Crystal & Space group & Method & Theoretical direct band gap with SOC [eV] \\
\hline
tetragonal BaSn$_{2}$P$_{2}$ (barium tin phosphide) & P4$_{2}$mc, tetragonal & r2SCAN+rVV10 & 1.16 \\
Ca2AgSbSe4 & P2/m & r2SCAN+rVV10 & 0.83 \\
tetragonal CsRb$_{2}$HTe & P4/mmm, tetragonal & r2SCAN+rVV10 & 2.68 \\
hexagonal ScH$_{2}$I$_{3}$ & P6$_{3}$/mmc, hexagonal & r2SCAN+rVV10 & 1.29 \\